Simulation summary

Rb2NaRhCl6 (P-3m1), (10-10) surface, 18.0 Å film by PET-OMat-S (machine-learned potential) -> γ_surf 0.08 J m⁻²